Calculations on a single Fe atom adsorbed at an A-type, square-microfaceted step of Pd(111) with transition-state theory on PBEsol (remark: the same calculation in r2SCAN+rVV10 missed its lab check on barriers; the adatom is metastable, as it's lower once it enters or rearranges the surface) yield a per-path rate constant for hopping along the foot of the step at 25 °C of 52 s⁻¹, a per-path rate constant for hopping along the foot of the step at 100 °C of 8500 s⁻¹, a per-path rate constant for hopping along the foot of the step at 250 °C of 2.8e+06 s⁻¹ and a per-path rate constant for hopping along the foot of the step at 400 °C of 7.1e+07 s⁻¹.
Calculations on an O vacancy with one H 2.5 Å away (charge 0; as H on metal; the missing O was bonded to 2 In and 2 Zn; the metals nearest to the vacant site are In at 2.3 Å, Zn at 2.4 Å, Zn at 2.4 Å, In at 2.8 Å and Zn at 2.9 Å) in InGaZnO4 in the amorphous phase with LAK on r2SCAN geometries (remark: not checked against measurements; a learned potential made the glass; it may ionize in a larger cell; this form is never the stable one in HSE06) yield a standard deviation of the full EPR spectrum due to In, Ga and H hyperfine splittings of 560.3 mT, an rms width of the whole ESR spectrum from In, Ga and H hyperfine coupling with the dominant nucleus omitted of 42.2 mT and an effective fraction of the ~170-atom cell over which the spin is delocalised (participation ratio) of 0.052.
With RPBE//rev-vdW-DF2, we obtain for the reaction H2O2* → 2 OH* on Mo(110) precovered with 10.7 O per nm² (1.12 nm² cell) (remark: an adsorbed state may be short-lived; the layer has a lower arrangement that the search missed; no saddle, as the path falls straight to the products) an energy barrier of the proposed pathway from the adsorbed reactant of 0.11 eV.
Calculations on vacancy-mediated migration of vanadium in intermetallic Mo3Al (Pm-3n) (substituting for Mo, as a complex with a vacant Mo site) with RPBE on r2SCAN geometries (remark: not checked against measurements) yield an impurity–vacancy binding energy (positive if attractive) of -0.02 eV.
With HSE06, we obtain for Si on Hf's site next to a vacancy of O in monoclinic HfO2 (P21/c) (on the O site with 3 Hf neighbours at a mean 2.08 Å, net spin 1 μB at charge +1 and 0 μB at charge 0, in a metastable form at charge 0) (remark: one charge is never the lowest (negative U); the host also self-traps holes; such values missed their lab check) an emission FWHM at 0 K for hole capture in charge state 0 of 0.61 eV.
With rev-vdW-DF2, we obtain for the SiFI3–TiSi2(131) adsorption system (Strukturbericht C54 substrate, Si/Ti termination, Miller indices in the a < b < c setting) (remark: this method missed its lab check on binding energies; an adsorbate has partly split; close to its periodic image, so may depend on the cell's size; some starts fell apart, so it may be short-lived) a harmonic free energy of adsorption at 10 Pa and 200 °C of -1.34 eV, a harmonic free energy of adsorption at 10 Pa and 300 °C of -1.08 eV and a harmonic free energy of adsorption at 10 Pa and 400 °C of -0.82 eV.
Calculations on a free-standing (01-11) film of 6 cation layers cut from hexagonal (P-3m1) La2O3 (indexed on a 3.9 × 3.9 × 6.1 Å cell, 2×1 cell, with 3 × (O replaced by 2 F) on each face per 55 Å² cell) with r2SCAN+rVV10 (remark: not checked against measurements; the k-mesh can miss a band edge) yield an average ionization potential of the two surfaces of 6.55 eV, an EA (average of both surfaces) of 2.27 eV and a calculated band gap (counting any surface states) of 4.3 eV.
With r2SCAN + one-dimensional multiphonon theory with HSE06 coupling, we obtain for the complex formed by a magnesium dopant on a silicon site and a phosphorus dopant on a silicon site (MgSi–PSi) in alpha-quartz silica (total spin moment of 1 μB in the 0 charge state and 0 μB in the -1 charge state) (remark: from an extrapolated curve; other routes probably dominate; such values missed their lab check badly, and real capture can be far faster) a direct MPE hole capture cross section at 300 K (initial charge -1) of 3.8e-16 cm².
With ωB97X-D3(BJ), we obtain for gaseous LaH(tBu)2 (name: bis(tert-butyl)hydridolanthanum) a Hirshfeld charge on La of 0.66 e, a Hirshfeld net atomic charge of the lone H substituent at the central La of -0.31 e and a Hirshfeld charge on each tert-butyl ligand of -0.17 e.
With r2SCAN+rVV10, we obtain for one zirconium atom on an unsupported 1T-ZrS2 monolayer with two sulfur vacancies, one on each side, at the closest possible distance (at its adsorption site) a Bader partial charge of zirconium of 1.24 e, a Zr magnetic moment (Hirshfeld) of 0.08 μ_B, a total magnetic moment of 2 μ_B, a minimum Zr–S separation of 2.42 Å and a shortest Zr-Zr distance of 3.04 Å.
Calculations on the pre-reaction complex of the gas-phase protolysis RhCl3 + (CH3)2NNH2 → Rh(CH3N(CH3)NH)Cl2 + HCl (singlet spin state) with ωB97X-D3(BJ) yield a H–Cl distance (bond formed in the reaction) of 2.91 Å and a Mayer bond index of the H-Cl bond that the reaction creates of 0.02.
Calculations on the complex formed by a nitrogen dopant on a sulfur site and a tantalum dopant on a molybdenum site (NS–TaMo) in 2H-molybdenum disulfide (P6_3/mmc) (2H polytype, at the measured lattice, charge -1, Cs symmetry, local vibrational mode: the 3rd highest of 3) with r²SCAN yield a harmonic wavenumber ν̃ of 533 cm⁻¹ and a localised-mode wavenumber in the harmonic approximation for ¹⁵N rather than ¹⁴N on the defect's N site of 516 cm⁻¹.